Simulation summary

HSE predicts that CsCaBi in Pnma, #62 has a calculated least direct gap of 1.62 eV.